Simulation summary

an O vacancy with added H near the interface of amorphous Al2O3 on amorphous InGaZn4O7, 1.0 Å into the amorphous InGaZn4O7 from interface 1; HISS (remark: one site in one model; shallow levels aren't counted; the passivant doesn't stay bonded at the defect; includes a wider rearrangement of the stack; its depth differs with its charge); energetically favored charge state with the Fermi level at the top of the valence band of amorphous InGaZn<sub>4</sub>O<sub>7</sub> 3 e; stable charge state at the CBM of amorphous InGaZn<sub>4</sub>O<sub>7</sub> 1 e
V_O with added S near the a-HfO<sub>2</sub>/a-InGaZn<sub>4</sub>O<sub>7</sub> interface, 0.6 Å into the a-InGaZn<sub>4</sub>O<sub>7</sub> from interface 1; TASK (remark: one site in one model; shallow levels aren't counted; includes a wider rearrangement of the stack); energetically favored charge state with the Fermi level at the top of the valence band of amorphous InGaZn<sub>4</sub>O<sub>7</sub> 4 e; stable charge state at the CBM of amorphous InGaZn<sub>4</sub>O<sub>7</sub> 0.00 e